First-principles data

Calculations on the gas-phase dissociative electron attachment e⁻ + HfEtCl3 → HfEtCl2⁻ + Cl with PBE0-D3(BJ)//ωB97X-D3(BJ) (remark: not checked against measurements) yield a thermochemical threshold at 0 K of 4.47 eV.
With r2SCAN-D4//ωB97X-D3(BJ), we obtain for the gas-phase dissociative electron attachment e⁻ + AsH(tBu) → AsH + tBu⁻ (remark: not checked against measurements) a thermochemical threshold at 0 K of 2.25 eV.
Calculations on the dissociative attachment process e + SiH2(CO) → H + SiH(CO)⁻ in the gas phase with r2SCAN-D4//ωB97X-D3(BJ) (remark: not checked against measurements) yield a thermochemical threshold at 0 K of 1.33 eV.
With r2SCAN-D4//ωB97X-D3(BJ), we obtain for the gas-phase ion-pair formation e⁻ + SiCl(OEt) → SiCl⁻ + OEt⁺ (rearranged) + e⁻ (remark: not checked against measurements) a thermochemical threshold at 0 K of 9.61 eV.